Simulation summary

Si3O6S (P21), (100) surface; DFT (r2SCAN); IP 5.7 eV
LiBiO3 (lithium bismuthate) (C2/m), (001)-oriented surface; DFT (r2SCAN); IP 7.3 eV
In2O3 (indium sesquioxide) (Pbcn), (100)-oriented surface; DFT (r2SCAN); IP 6.0 eV; vs experiment: In2O3 (Ia-3): ionisation energy 8.15 eV
(311)-oriented Cd1 F6 Mg2 surface (Pbcn); r2SCAN+rVV10; IP 8.5 eV